[HSE06] hexagonal CaRh₆Ge₃Sb (space group P6̄m2, no. 187), neutral B at an interstitial site (Bᵢ), 33-atom host supercell, chemical potentials taken from the elemental phases (remark: doubtful: it includes the strain energy of another functional's geometry): formation energy E_f = 1.02 eV